Computed values

According to ωB97X-D3(BJ), gaseous AsH(NEtMe)2⁺ (doublet, cation of: bis(ethylmethylamino)arsine) has a zero-point energy of 6.291 eV.
According to ωB97X-D3(BJ), gaseous Ti(NHMe)(NMe2)3⁺ (doublet, cation of: tris(dimethylamido)(methylamido)titanium) has a zero-point energy of 8.188 eV.
At the ωB97X-D3(BJ) level, gaseous AsMe2(OiPr)⁻ (doublet, anion of: isopropoxydimethylarsine) (remark: the ion is at best metastable) shows a zero-point energy of 4.603 eV.
At the ωB97X-D3(BJ) level, gaseous Ru(NH2)(hfac)(CO)2⁻ (doublet, anion of: amidodicarbonyl(hexafluoroacetylacetonato)ruthenium) shows a zero-point energy of 2.964 eV.
According to ωB97X-D3(BJ), gaseous CoEt(CO)4 (name: tetracarbonyl(ethyl)cobalt) has a zero-point energy of 2.723 eV.
According to ωB97X-D3(BJ), gaseous MgPhCl (name: chloro(phenyl)magnesium) has a zero-point energy of 2.509 eV.